At the hybrid DFT (HSE06) level, Be on Al's site next to Zr on Al's site in wurtzite AlN in P63mc (charge +1, spin 1/2, about C1 symmetry, nucleus: Zr with 5 N at 2.02 to 2.90 Å, part of the defect, 3.79 Å from the atom with the most spin) shows a spin density integrated over the atom's Voronoi cell of -0.001 electrons and an atomic d spin population ρ_d (PAW sphere) of -0.001 electrons.

At the RPBE//rev-vdW-DF2 level, SiH4 adsorbed on Si/Ti-terminated C54-TiSi2(131) (axes a < b < c) (remark: the same calculation in rev-vdW-DF2 missed its lab check on binding energies; some starts fell apart, so it may be short-lived) shows a harmonic-oscillator adsorption free energy at 10 Pa, 200 °C of 0.70 eV, a harmonic-oscillator adsorption free energy at 10 Pa, 300 °C of 0.94 eV and a harmonic-oscillator adsorption free energy at 10 Pa, 400 °C of 1.17 eV.

According to PBEsol on r2SCAN geometries, Zn_W in a-Ru46W28N26 (mean across local environments, one per site) (remark: not checked against measurements; a learned potential made the glass; only 2 sites gave a value) has an E_sub (vs. bulk Zn and bulk W) of 1.23 eV.

According to r2SCAN+rVV10, one He atom in CaMgSi2O6 in non-crystalline form (at one cell's bottleneck, in a ring of 2 Mg, 3 Si and 5 O atoms, centred 1.86 Å from the nearest atom of the undisturbed glass, closest contact He to O 2.12 Å, at the transition state) (remark: a learned potential made the glass) has a helium partial charge from Bader analysis of -0.04 e, a largest shift in position of a host atom of 0.29 Å and a distortion energy of the glass matrix of 0.22 eV.

According to HSE06 on r2SCAN geometries, an O atom (bonded to 2 In and 1 Ga at 1.85 to 2.15 Å) in In-Ga-Zn oxide (amorphous, 2:1:3 metal atomic ratio) (sample 3, generated by quenching, no defect introduced) (remark: such values missed their lab check; a learned potential made the glass) has a NQCC C_Q for ¹⁷O of 4.47 MHz.

According to r2SCAN ΔSCF on r2SCAN+rVV10 geometries, a surface P atom (bonded to 3 In, and to W of the adsorbate; 0.3 Å below the adsorbate-free surface's top heavy atom) beside the adsorbed product of the step WF6 → WF5* + F* on clean InP(110) (0.68 nm⁻² coverage) (remark: its lab check passed, but had no case like this; the product may have lower forms) has a P 2p3/2 XPS shift due to initial-state effects, measured from the substrate's own peak of 0.14 eV.

According to r2SCAN + one-dimensional multiphonon theory with HSE06 coupling, the complex formed by fluorine substituting for oxygen and a vacancy on the gallium sublattice in β-Ga2O3 in C2/m (Ga site with 4 O neighbours at a mean 1.84 Å and O site with 3 Ga neighbours at a mean 1.91 Å, magnetic moment 2 μ_B at q = 0 and 1 μ_B at q = -1) (remark: the host also self-traps holes; from an extrapolated curve; near or past the s-wave limit, so it only shows fast capture; such values missed their lab check badly, and real capture can be far faster) has a direct multiphonon hole capture cross-section at 300 K, charge state -1 of 3.6e-14 cm².

According to r2SCAN+rVV10, a zero-bias junction of FE ZrO2(001) (Pca2_1) with Mo-terminated MoN(0001) on both sides (8 cation layers thick, NiAs-type MoN strained to match the film, abrupt interfaces, single domain, polarization referenced to cubic fluorite) (remark: this method missed its lab check; the electrode is strained by up to 7.6%; includes any change in the interface's bonding) has an electron barrier with polarization pointing away from the electrode minus that with it pointing toward the electrode of -0.92 eV and a λ_eff of -0.062 Å.